rev-vdW-DF2 predicts that Co(CO)3(NO) adsorbed on Ir(111), with a quarter layer of O in fcc hollows (2×2) (coverage 0.98 per nm², intact) (remark: partly dissociated, with a bond stretched by over 18%; at best metastable, as a reacted form is lower in r2SCAN+rVV10) has a shortest bond from adsorbate N to surface Ir of 1.96 Å.